DFT results

| Formula | Symmetry | Case | Functional | Result |
|---|---|---|---|---|
| LuWB4 | Cmmm, #65 | - | HSE06 hybrid DFT | calculated bandgap energy 0.00 eV |
| BiSbTe3 | C2/m | (40-1) surface | r2SCAN+rVV10 | surface formation energy 0.29 J/m^2 |
| Ag3Sn2Si3P6 | I-43m, #217 | temperature: 900, bands: hse06, carriers: holes, doping: 19 | phonons at Γ and the response to a field (r2SCAN) | static relative permittivity supplied to AMSET 23.8; polar phonon effective energy ħω_eff 18 meV |
| TlCuO | I4/mmm, #139 | - | r2SCAN+U | calculated direct band gap 0.68 eV; calculated band-gap energy (incl. SOC) 0.60 eV |
| Mg2TiB6 | P6/mmm, #191 | - | r2SCAN meta-GGA | incompressibility 178 GPa |
| AlAsO4 | Cmmm, #65 | temperature: 300, grain: 20 | r2SCAN meta-GGA | lattice thermal conductivity along the most conductive direction at room temperature (BTE, r2SCAN) 69.14 W/m-K; average lattice thermal conductivity κL at room temperature without isotope scattering (Boltzmann transport equation, r2SCAN) 49.05 W/m-K; Γ_4ph/Γ_total of heat-carrying phonons at room temperature (r2SCAN, BTE) 3.4 %; phonon mean free path at which the normalized cumulative κL reaches 0.5 (BTE with r2SCAN, T = 300 K) 67.4 nm; r2SCAN-BTE κl ∥ a at room temperature 25.67 W/m-K; b-axis lattice thermal conductivity at room temperature from the Boltzmann transport equation with r2SCAN 52.04 W/m-K |
| Au6Sn7Si3P12 | C2, #5 | - | strained cells' stresses (r2SCAN+rVV10) | longitudinal elastic modulus (AMSET input) 130 GPa |
| CsCuTeSe3 | P2_13, #198 | - | HSE06 hybrid DFT | calculated direct band gap 2.27 eV; calculated band-gap energy (incl. SOC) 2.16 eV |
| Tl2Ta3O6(TeO3)F3 | P2_13, #198 | - | r2SCAN meta-GGA | heat of formation -2.58 eV per atom |
| ScSbS3 | Pnma | - | r2SCANh | heat of formation -1.22 eV per atom |
| Ca2Se7O16 | P1, #1 | - | r2SCAN meta-GGA | total magnetic moment per atom 0.00 μB/atom |
| Sr2CoO2I2 | I4/mmm, #139 | temperature: 300 | Boltzmann equation in the hybrid HSE06+D3 | average fractional linewidth Γ/ω at room temperature from the HSE06 phonon BTE 3.31 %; relative coherence contribution to the lattice thermal conductivity at room temperature (BTE, HSE06) 5.32 % |
| TiCoB | P-62m, #189 | nonmagnetic calculation | r2SCAN meta-GGA | heat of formation -0.68 eV per atom |
| Sr2HfTiO6 | I4/m, #87 | - | r2SCAN+rVV10 | total magnetic moment per atom 0.00 μB/atom |
| Sr2Zr7O16 | R-3, #148 | - | r2SCAN meta-GGA | heat of formation -3.69 eV per atom |
| Bi5Pd2Ge3Sb5O30 | P312 | - | r2SCAN+rVV10 | total magnetic moment per atom 0.00 μB/atom |
| Ba2Ca2Zn3As3F5 | P4/nmm | wavelength: 193 | HSE06 with independent particles | linear absorption coefficient at a wavelength of 193 nm from HSE06 hybrid-functional bands 135.37 per μm; electronic contribution to the relative permittivity from HSE06 bands at the independent-particle level 6.23 |
| Fe3CoSi4 | P1 | (001) surface | r2SCAN meta-GGA | surface formation energy 2.27 J/m^2 |
| Ti5Pt3(10-11) surface | P6_3/mcm, #193 | - | DFT (PBEsol) | surface formation energy 2.25 J/m^2 |
| Mg5Al6O14 | P-1, #2 | - | r2SCAN meta-GGA | calculated direct band gap 4.59 eV |
| RhPt | R-3m, #166 | - | r2SCAN meta-GGA | incompressibility 278 GPa |
| Re3CoOs | Amm2, #38 | - | r2SCAN meta-GGA | maximum local moment m_max 1.10 Bohr magnetons; magnetization 0.00 T; magnitude of the spin polarisation of the Fermi-level density of states 0.00 %; energy gain of the FM state over the most stable alternative spin configuration -29 meV per magnetic atom |
| Ti3Ru3AsP2 | P-62m, #189 | - | a learned potential, harmonic, on a structure that the potential relaxed and DFT didn't | MLIP-predicted lowest ω_opt(Γ) (< 0 if imaginary) 82 cm^-1; ML-potential frequency of the top Gamma-point phonon excluding the LO shift 408 cm^-1; phonon ω_min over cell-doubling q (ML potential, < 0 if imaginary) 77 cm^-1; largest imaginary phonon frequency from a machine-learning potential (given as negative, 0 if none) 0 cm^-1; maximum phonon frequency (machine-learning potential) 428 cm^-1; average phonon frequency from a machine-learning interatomic potential 226 cm^-1 |
| Rh2Zn | R-3m | - | rev-vdW-DF2 | total magnetic moment per atom 0.00 μB/atom |